zinc-blende SiGe (F-43m), vacancy of Si next to interstitial H, an ordered alloy, in its lowest form at each charge / DD-r2SCAN (remark: not checked against measurements) / transition level above valence band (+1/0): 0.10 eV / pressure coefficient of the transition level's height above the valence band (+1/0): -21 meV/GPa / pressure coefficient of the transition level's depth below the conduction band (+1/0): 4 meV/GPa
extra zinc atom in a borosilicate glass with four B to 15 Si atoms, averaged over the lowest-energy site in each cell / HSE06 on r2SCAN geometries (remark: not checked against measurements; the glass is a bond-switching model) / transition level above valence band (+2/+1): 3.03 eV / transition level above valence band (+1/0): 3.04 eV
O_ad on free-standing ML 2H-WSe2 at 4% tensile biaxial strain / HSE06 hybrid DFT (remark: depends on the cell's size; the carrier is lower when delocalised; the same atoms are lower as another defect; such values missed their lab check) / transition level above valence band (0/-1): 1.74 eV / transition level below conduction band (0/-1): -0.25 eV / transition level relative to the vacuum level (0/-1): -3.86 eV
monoclinic hafnium dioxide, Ti at an interstitial site, charge-state-specific ground-state geometry / r2SCAN meta-GGA (remark: the spin is unsure; not checked against measurements) / transition level above valence band (+3/+2): 2.46 eV / pressure coefficient of the transition level's height above the valence band (+3/+2): -11 meV/GPa / pressure coefficient of the transition level's depth below the conduction band (+3/+2): 17 meV/GPa
free-standing 2H-MoS2 monolayer with an adsorbed Te atom / dielectric-dependent range-separated hybrid r2SCAN (remark: such values missed their lab check) / transition level above valence band (+1/0): 0.29 eV / transition level below conduction band (+1/0): 2.46 eV / transition level relative to the vacuum level (+1/0): -6.37 eV / transition level above valence band (0/-1): 2.80 eV / transition level below conduction band (0/-1): -0.05 eV / transition level relative to the vacuum level (0/-1): -3.85 eV
β-trisilicon tetranitride, defect pair of P substituting for Si and C substituting for Si, charge-state-specific ground-state geometry / r2SCAN meta-GGA (remark: its two charges lie on unlike sites or axes; not checked against measurements) / transition level above valence band (+1/0): 2.40 eV / pressure coefficient of the transition level's height above the valence band (+1/0): 3 meV/GPa / pressure coefficient of the transition level's depth below the conduction band (+1/0): 11 meV/GPa
F_S point defect in suspended monolayer 1T-SnS2 / r2SCAN+rVV10 (remark: depends on the cell's size; a carrier spreads over the cell; such values missed their lab check) / transition level above valence band (+1/0): 1.55 eV / transition level below conduction band (+1/0): 0.41 eV / transition level relative to the vacuum level (+1/0): -5.57 eV
α-quartz silicon dioxide (P3221, #154), Mg substituting for Si, charge-state-specific ground-state geometry / DD-r2SCAN (remark: not checked against measurements) / transition level above valence band (-1/-2): 4.87 eV / pressure coefficient of the transition level's height above the valence band (-1/-2): -11 meV/GPa / pressure coefficient of the transition level's depth below the conduction band (-1/-2): 140 meV/GPa
diamond cubic Si (Fd-3m), interstitial Sc, in its lowest form at each charge / HSE06 hybrid DFT / transition level above valence band (+3/+2): 0.11 eV / pressure coefficient of the transition level's height above the valence band (+3/+2): -12 meV/GPa / pressure coefficient of the transition level's depth below the conduction band (+3/+2): -6 meV/GPa
4H-carborundum (P63mc, #186), N at an interstitial site / r2SCAN with HSE06 band edges (remark: a lower state may be missing; the host's gap may be too narrow) / transition level above valence band (+1/0): 1.00 eV / transition level below conduction band (+1/0): 2.14 eV / transition level above valence band (0/-1): 2.24 eV / transition level below conduction band (0/-1): 0.90 eV
wurtzite aluminium nitride (P63mc, #186), H at an interstitial site, net spin moment: 0 μB for charge +1, 1 μB for charge 0, metastable defect configuration for charge 0 / HSE06 hybrid DFT (remark: one charge is never the lowest (negative U)) / transition level above valence band (+1/0): 5.04 eV / transition level below conduction band (+1/0): 0.55 eV
Cu2O (Pn-3m), B on O's site / HSE06 hybrid DFT (remark: spin-orbit coupling matters here, and is left out) / transition level above valence band (+1/0): 0.86 eV / transition level below conduction band (+1/0): 1.17 eV / transition level above valence band (0/-1): 1.30 eV / transition level below conduction band (0/-1): 0.73 eV
freestanding 2H-MoTe2 monolayer with one Te vacancy / rev-vdW-DF2 (remark: such values missed their lab check) / transition level above valence band (-1/-2): 1.79 eV / transition level below conduction band (-1/-2): -0.68 eV / transition level relative to the vacuum level (-1/-2): -3.29 eV
2H-molybdenum(IV) selenide, Zn substituting for Mo / G0W0@r2SCAN + r2SCAN+rVV10 relaxation energies (remark: a charge may not be stable; not converged with the cell's size; not checked against measurements) / transition level above valence band (+1/0): 0.06 eV
ScAl7N8 (Cm), interstitial Mo, an ordered alloy / G0W0@r2SCAN + r2SCAN relaxation energies (remark: a lower state may be missing; less sure for a partly filled d or f shell; an unsure finite-size correction; a charge may not be stable; the host's gap may be too narrow; not converged with the cell's size; not checked against measurements) / transition level above valence band (+5/+4): 0.93 eV
cubic calcium difluoride, La substituting for Ca, charge-state-specific ground-state geometry / HSE06 hybrid DFT (remark: not checked against measurements) / transition level above valence band (+1/0): 8.59 eV / pressure coefficient of the transition level's height above the valence band (+1/0): 18 meV/GPa / pressure coefficient of the transition level's depth below the conduction band (+1/0): 58 meV/GPa
amorphous indium zinc oxide (1:2 In:Zn) with one O replaced by N, O site, d(O–Zn) = 1.88, 1.92, 1.94, 2.12 Å in the pristine structure / HSE06 hybrid DFT (remark: a learned potential made the glass; not checked against measurements, and a related check on crystals missed; one site in one model) / transition level above valence band (+1/-1): 1.59 eV
2H-tungsten disulphide, Sc substituting for W / HSE06 + a hydrogenic model with r2SCAN's band mass (remark: less sure for a partly filled d or f shell; not checked against measurements) / transition level above valence band (0/-1): 0.09 eV / transition level below conduction band (0/-1): 1.50 eV
monoclinic As2Se3 (arsenic(III) selenide) (C2/m, #12), Cr at an interstitial site / HSE06 hybrid DFT (remark: a lower state may be missing; less sure for a partly filled d or f shell; this method missed its lab check) / transition level above valence band (+2/0): 0.70 eV / transition level below conduction band (+2/0): 0.32 eV
cubic C (carbon) (Fd-3m, #227), substitutional Hg dopant, total magnetization (μB): 3 for q = +1, 2 for q = 0 / HSE06 hybrid DFT (remark: the spin is unsure) / transition level above valence band (+1/0): 1.70 eV / transition level below conduction band (+1/0): 3.59 eV
orthorhombic antimony(III) selenide (Pnma, #62), Ga substituting for Sb, 4c site, 5-fold coordinated by selenium, average site–Se distance 2.84 Å / HSE06 hybrid DFT (remark: a charge may not be stable; a lower state may be missing) / transition level above valence band (0/-2): 1.25 eV / transition level below conduction band (0/-2): 0.21 eV
monoclinic indium aluminum nitride InAl7N8 (Cm, #8), Mo at an interstitial site, alloy with an ordered atomic arrangement / r2SCAN with HSE06 band edges (remark: a lower state may be missing; less sure for a partly filled d or f shell; the host's gap may be too narrow) / transition level above valence band (+1/0): 4.04 eV / transition level below conduction band (+1/0): 0.49 eV
potassium ad-atom on a free-standing single sheet of hexagonal BN / r2SCAN+rVV10 with spin–orbit coupling (remark: such values missed their lab check) / transition level above valence band (+1/0): 2.81 eV / transition level relative to the vacuum level (+1/0): -3.23 eV
F_S point defect in suspended monolayer GaS / r2SCAN+rVV10 (remark: such values missed their lab check) / transition level above valence band (+1/0): 1.47 eV / transition level below conduction band (+1/0): 1.34 eV / transition level relative to the vacuum level (+1/0): -5.03 eV / transition level above valence band (0/-1): 1.97 eV / transition level below conduction band (0/-1): 0.84 eV / transition level relative to the vacuum level (0/-1): -4.53 eV
A-lanthanum(III) oxide, defect pair of H at an interstitial site and Si substituting for La, charge-state-specific ground-state geometry / r2SCAN meta-GGA (remark: not checked against measurements) / transition level above valence band (+2/0): 2.77 eV / pressure coefficient of the transition level's height above the valence band (+2/0): -10 meV/GPa / pressure coefficient of the transition level's depth below the conduction band (+2/0): 12 meV/GPa
monoclinic ZrO2 (P21/c), C on O's site next to interstitial H, in its lowest form at each charge / r2SCAN meta-GGA (remark: not checked against measurements) / transition level above valence band (+3/+1): 1.87 eV / pressure coefficient of the transition level's height above the valence band (+3/+1): -32 meV/GPa / pressure coefficient of the transition level's depth below the conduction band (+3/+1): 33 meV/GPa
Zn2SnO4 (P4122), Cl on O's site, on the 8d site with 3 Zn + 1 Sn neighbours at a mean 2.04 Å / DD-RSH-CAM + a hydrogenic model with r2SCAN's band mass (remark: the host's gap may be too wide; this method missed its lab check) / transition level above valence band (+1/0): 4.75 eV / transition level below conduction band (+1/0): 0.03 eV
cubic boron monoarsenide, Ta at an interstitial site / r2SCAN with HSE06 band edges (remark: a lower state may be missing; spin-orbit coupling matters here, and is left out; less sure for a partly filled d or f shell) / transition level above valence band (+1/0): 1.01 eV / transition level below conduction band (+1/0): 0.82 eV / transition level above valence band (0/-1): 1.52 eV / transition level below conduction band (0/-1): 0.31 eV
alpha-aluminium oxide, Ge substituting for Al / DD-RSH-CAM (remark: the host's gap may be too wide; this method missed its lab check) / transition level above valence band (+1/-1): 7.04 eV / transition level below conduction band (+1/-1): 2.94 eV / transition level above valence band (-1/-3): 8.94 eV / transition level below conduction band (-1/-3): 1.04 eV
bixbyite indium sesquioxide (Ia-3, #206), P substituting for O / DD-RSH-CAM (remark: the host's gap may be too wide; this method missed its lab check) / transition level above valence band (+3/+1): 3.02 eV / transition level below conduction band (+3/+1): 0.66 eV
MgO (Fm-3m), Li on Mg's site, in its lowest form at each charge / HSE06 hybrid DFT (remark: not checked against measurements) / transition level above valence band (0/-1): 0.38 eV / pressure coefficient of the transition level's height above the valence band (0/-1): 0 meV/GPa / pressure coefficient of the transition level's depth below the conduction band (0/-1): 65 meV/GPa [experiment: MgO (Fm-3m): defect level above the valence band 0.69 eV (single crystal, for Li, acceptor, Li on Mg site, thermal activation energy, thermally stimulated depolarisation)]
α-gallia (R-3c, #167), Cu substituting for Ga / r2SCAN with HSE06 band edges (remark: less sure for a partly filled d or f shell; the carriers may be the host's own; a charge may not be stable; the host's gap may be too narrow; this method missed its lab check) / transition level above valence band (+2/+1): 0.67 eV / transition level below conduction band (+2/+1): 3.97 eV